First-principles data

r2SCAN on HSE06 geometries gives substitutional Sn on the Hf site complexed with substitutional Sn on the Hf site (SnHf–SnHf) in m-hafnium dioxide (charge -1, spin 1/2, about C1 symmetry, nucleus: Sn with 6 O at 2.06 to 2.43 Å, part of the defect and with the most spin) (remark: this charge is never the stable one) a N↑ − N↓ in the atom's Voronoi cell of 0.388 electrons.

DD-PBE0 on HSE06 geometries gives substitutional Si on the Ga site complexed with the H interstitial (Si_Ga–H_i) in zincblende gallium monophosphide (F-43m) (charge +1, spin 1/2, about C3v symmetry, nucleus: Ga with 4 P at 2.35 to 2.36 Å, 5.68 Å from the atom with the most spin, mean of 3 alike) (remark: this charge is never the stable one) a N↑ − N↓ in the atom's Voronoi cell of 0.008 electrons.

DD-PBE0 on HSE06 geometries gives substitutional As on the Si site complexed with substitutional vanadium on the Si site in 4H-carborundum (4H polytype, charge 0, spin 1, on the hexagonal site of Si and the quasi-cubic site of Si, about Cs symmetry, nucleus: Si with 4 C at 1.84 to 1.90 Å, 3.09 Å from the atom with the most spin, mean of 2 alike) a N↑ − N↓ in the atom's Voronoi cell of 0.010 electrons.

hybrid DFT (HSE06) predicts that substitutional Al on the La site complexed with an O vacancy (AlLa–VO) in hexagonal lanthanum(III) oxide (charge +1, spin 1/2, on the O site with 6 La at a mean 2.73 Å, about Cs symmetry, nucleus: La with 6 O at 2.34 to 2.70 Å, with the most spin) has a N↑ − N↓ in the atom's Voronoi cell of 0.180 electrons, an atomic s spin population ρs (PAW sphere) of 0.005 electrons, an integrated p spin density inside the atomic PAW sphere of 0.013 electrons, a d-projected spin magnetization within the atom's PAW sphere of 0.028 electrons and an atomic f spin population ρf (PAW sphere) of 0.008 electrons.

PBEsol on HSE06 geometries predicts that Mn on a lattice site (MnGe) in alpha-germanium (at the measured lattice, charge -1, spin 2, about Cs symmetry, nucleus: Ge with 3 Ge at 2.43 to 2.45 Å and 1 Mn at 2.50 Å, 2.5 Å from the atom with the most spin) has a N↑ − N↓ in the atom's Voronoi cell of -0.083 electrons.

hybrid DFT (HSE06) predicts that substitutional Os on the Ti site (OsTi) in rutile titanium(IV) oxide (P42/mnm) (charge 0, spin 1, about D2h symmetry, nucleus: Os with 6 O at 1.95 to 2.01 Å, part of the defect and with the most spin) has a N↑ − N↓ in the atom's Voronoi cell of 1.438 electrons, an atomic s spin population ρs (PAW sphere) of 0.069 electrons, an integrated p spin density inside the atomic PAW sphere of 0.011 electrons, a d-projected spin magnetization within the atom's PAW sphere of 1.453 electrons and an atomic f spin population ρf (PAW sphere) of -0.011 electrons.

PBEsol on HSE06 geometries predicts that substitutional Si on the In site complexed with a P vacancy (SiIn–VP) in cubic indium monophosphide (F-43m) (charge +1, spin 1/2, about Cs symmetry, nucleus: In with 3 P at 2.59 to 2.67 Å and 1 In at 3.22 Å, 4.13 Å from the atom with the most spin, mean of 2 alike) has a N↑ − N↓ in the atom's Voronoi cell of 0.026 electrons.

r2SCAN on HSE06 geometries predicts that substitutional P on the Si site complexed with an O vacancy (PSi–VO) in zircon-type hafnium(IV) silicate (charge 0, spin 1/2, about Cs symmetry, nucleus: Si with 4 O at 1.62 to 1.63 Å, 3.59 Å from the atom with the most spin) (remark: this charge is never the stable one) has a N↑ − N↓ in the atom's Voronoi cell of 0.009 electrons.

r2SCAN on HSE06 geometries predicts that Mg on C's site next to a vacancy of C in C (Fd-3m) (charge -3, spin 1/2, about Ci symmetry, nucleus: C with 4 C at 1.53 to 1.55 Å, 2.42 Å from the atom with the most spin, mean of 2 alike) has a N↑ − N↓ in the atom's Voronoi cell of 0.015 electrons.

PBEsol on HSE06 geometries predicts that substitutional Ga on the Si site complexed with substitutional Ga on the Si site (GaSi–GaSi) in zincblende Si0.5Ge0.5 (F-43m) (an ordered alloy, charge -1, spin 1/2, about C2v symmetry, nucleus: Ge with 3 Si at 2.39 to 2.40 Å and 1 Ga at 2.45 Å, 3.92 Å from the atom with the most spin, mean of 2 alike) (remark: the cell is far too small for this state) has a N↑ − N↓ in the atom's Voronoi cell of 0.039 electrons.

hybrid DFT (HSE06) predicts that Ca on Al's site next to La on Al's site in alpha-Al2O3 (R-3c) (charge 0, spin 1/2, about C1 symmetry, nucleus: La with 10 O at 2.14 to 2.99 Å, part of the defect, 4.09 Å from the atom with the most spin) has a N↑ − N↓ in the atom's Voronoi cell of 0.033 electrons, an atomic s spin population ρs (PAW sphere) of 0.003 electrons, an integrated p spin density inside the atomic PAW sphere of 0.022 electrons, a d-projected spin magnetization within the atom's PAW sphere of 0.009 electrons and an atomic f spin population ρf (PAW sphere) of 0.003 electrons.

r2SCAN on HSE06 geometries gives Au on a lattice site complexed with the vanadium interstitial in c-elemental silicon (charge +2, spin 1, about C2v symmetry, nucleus: Si with 4 Si at 2.34 to 2.35 Å, 4.8 Å from the atom with the most spin, mean of 2 alike) a N↑ − N↓ in the atom's Voronoi cell of 0.019 electrons.

PBEsol on HSE06 geometries gives Co on Ti's site in tetragonal SrTiO3 (I4/mcm) (charge +1, spin 1, about C1 symmetry, nucleus: Ti with 6 O at 1.84 to 2.11 Å, 3.96 Å from the atom with the most spin) (remark: a lower, rearranged state exists; some of the distortion may be the host's own) a N↑ − N↓ in the atom's Voronoi cell of -0.002 electrons.

r2SCAN on HSE06 geometries gives substitutional Ti on the Zr site complexed with interstitial O (Ti_Zr–O_i) in m-zirconium oxide (charge -1, spin 1/2, about C1 symmetry, nucleus: Zr with 7 O at 2.06 to 2.28 Å, 3.2 Å from the atom with the most spin) (remark: this charge is never the stable one) a N↑ − N↓ in the atom's Voronoi cell of -0.006 electrons.

DD-PBE0 on HSE06 geometries predicts that substitutional Li on the Ga site complexed with substitutional Sc on the Ga site (LiGa–ScGa) in wurtzite gallium mononitride (P63mc) (charge 0, spin 1, about Cs symmetry, nucleus: Sc with 4 N at 2.02 to 2.11 Å, part of the defect, 4.61 Å from the atom with the most spin) has a N↑ − N↓ in the atom's Voronoi cell of 0.008 electrons.

PBEsol on HSE06 geometries gives Ga on Hf's site next to Ti on Hf's site in HfZrO4 (Pc) (polar orthorhombic phase, Hf and Zr in alternate (001) planes, charge 0, spin 1/2, about C1 symmetry, nucleus: Hf with 7 O at 2.10 to 2.28 Å, 3.5 Å from the atom with the most spin) (remark: a lower, rearranged state exists) a N↑ − N↓ in the atom's Voronoi cell of -0.002 electrons.